Simulation summary

Formula  Space group  Functional  Computed bandgap energy [eV]
Al₁₅FeO₃₂Sn₈  P1  DFT-HSE06  3.47